First-principles data

| formula | space group | case | theory | remark | electron affinity [eV] | experimental value |
|---|---|---|---|---|---|---|
| zinc-blende gallium monophosphide (110) surface | No. 216 | 7.7 Å film | PBEsol | - | 4.24 | electron affinity 3.45 eV (single crystal, (110) face, cleaved surface, approximate preliminary value, photoemission) |
| orthorhombic InAl2N3 (indium aluminum nitride) | No. 36 | (110) facet, 14.7 Å film | PW91 | - | 3.51 | - |
| hexagonal boron nitride | No. 187 | atomically thin sheet, 2 layers | optB88-vdW | doubtful | 1.70 | BN (cubic, F-43m): electron affinity -0.3 eV |
| GaAlO3 | R-3 | (11-20) surface, 9.8 Å film | HSE06@PBE | - | 4.32 | - |
| tetragonal thallium indium telluride (101) surface | No. 140 | 10.9 Å film | PBEsol | - | 4.14 | - |
| orthorhombic CsKTe3 (cesium potassium telluride) | No. 36 | (110) facet, 6.9 Å film | HSE06@PBE | - | 2.95 | - |
| In2GaAsSb2 | Imm2 | (100) surface, 8.9 Å film | HSE06+D3(BJ) | - | 3.63 | - |
| Y2O2Te | I4/mmm | (100) surface, 7.8 Å film | r2SCAN | - | 1.84 | - |
| trigonal CaMg2Sb2 (calcium magnesium antimonide) | No. 164 | (10-11) facet, 17.7 Å film | HSE06 | - | 3.78 | - |
| In2TeSe | Cm | sheet, 2 layers | r²SCAN+D3(BJ) | doubtful | 4.14 | - |
| orthorhombic ordered Ga0.5Al0.5N (100) surface | No. 31 | 7.9 Å film | LDA | - | 3.94 | - |
| Na5ClBr4 | I4/mmm | (100) surface, 8.4 Å film | PBE | - | 2.37 | - |